Calculated properties

TaZnCN (space group P63mc) by r²SCAN+rVV10 => magnetic moment 0.00 μB/atom
Rh2MoNa3As3 (space group P2_1/m, #11) by PBEsol => ΔE_f -0.43 eV/atom